Computed values

GaAs (F-43m) with Sn on 3.12% of the As sites (6.9×10²⁰ cm⁻³), periodic array of neutral dopants, at the undoped r2SCAN lattice, no spin-orbit coupling
functional: TASK on r2SCAN geometries
remark: the same calculation in HSE06 missed its lab check
rise of the absorption edge: 0.180 eV

wurtzite AlN in P63mc, Ca on Al's site next to a vacancy of N, charge +1, spin 1/2, about Cs symmetry, nucleus: N with 4 Al at 1.85 to 1.91 Å, 1.85 Å from the atom with the most spin, mean of 2 alike
functional: r2SCAN on HSE06 geometries
quadrupole coupling eQVzz/h of ¹⁴N: 0.45 MHz
net spin on the atom (in its Voronoi cell): 0.037 electrons

transition state of the gas-phase oxygen transfer Ir(Me-amd)(CO) + N2O → IrO(Me-amd)(CO) + N2, triplet path; Me-amd: N,N'-dimethylacetamidinate
functional: ωB97X-D3(BJ)
N-O distance (breaking bond): 1.32 Å
N-O Mayer bond order (breaking bond): 1.14
Ir-O distance (forming bond): 2.24 Å
Ir-O Mayer bond order (forming bond): 0.41

amorphous Ga-Zn oxide (Ga:Zn = 5:1), O atom (neighbours Ga at 1.81 Å (which has 4 O), Ga at 1.82 Å (4 O), Zn at 2.07 Å (4 O); 3.41 Å from the defect) at an O vacancy (charge 0; the missing O was bonded to 2 Ga and 1 Zn; nearest metals Ga at 1.2 Å, Ga at 1.6 Å, Zn at 2.5 Å, Ga at 3.1 Å and Ga at 3.3 Å)
functional: DFT (r2SCAN)
remark: such values missed their lab check; a learned potential made the glass
quadrupole coupling C_Q of ¹⁷O: -5.54 MHz
field-gradient asymmetry η: 0.68

amorphous ternary oxide containing indium and zinc in a mole ratio of 5 to 1, In atom (bonded to 6 O; 3.09 Å from the defect) at interstitial H (charge -1; as H on metal; nearest metals In at 1.9 Å, In at 1.9 Å, In at 3.1 Å, In at 3.3 Å and Zn at 3.4 Å)
functional: LAK on r2SCAN geometries
remark: such values missed their lab check, which had only other elements; a learned potential made the glass; usually not the lowest form at this charge
quadrupole coupling C_Q of ¹¹⁵In: -127 MHz

gaseous c-C5HF7, name: 1,3,3,4,4,5,5-heptafluorocyclopentene
functional: G0W0@ωB97X-D3(BJ)//ωB97X-D3(BJ)
binding energy of occupied level 13 (counted from the highest, with levels of like energy grouped): 19.1 eV
binding energy of occupied level 14 (counted from the highest, with levels of like energy grouped): 19.3 eV
binding energy of occupied level 15 (counted from the highest, with levels of like energy grouped): 19.7 eV
binding energy of occupied level 16 (counted from the highest, with levels of like energy grouped): 19.9 eV

hydroxylated monoclinic HfO2(001), with 7.6 bridging OH per nm², then modified (OH replaced by Cl: 1.9 per nm²), recoil ejection of HfCl from the surface, outward momentum normal to the surface imparted to the entire HfCl moiety, attached via 5 Hf–O bonds with its Hf lying 2.25 Å beneath the topmost atom, 1.06 nm² simulation cell, 0 K
functional: DFT (r2SCAN)
remark: on a coarse k-mesh that may miss the band edges
calculated band gap of the slab (before the kick): 4.59 eV

gaseous WCl5(NMe3), name: pentachloro(trimethylamine)tungsten
functional: binary-encounter-Bethe (BEB) theory on G0W0 levels//ωB97X-D3(BJ)
remark: not checked against measurements
total electron-impact ionization cross section at 10 eV: 0.154 Å²
total electron-impact ionization cross section at 12 eV: 1.19 Å²
total electron-impact ionization cross section at 15 eV: 5.23 Å²
total electron-impact ionization cross section at 20 eV: 13.4 Å²
total electron-impact ionization cross section at 30 eV: 24.3 Å²
total electron-impact ionization cross section at 50 eV: 32.8 Å²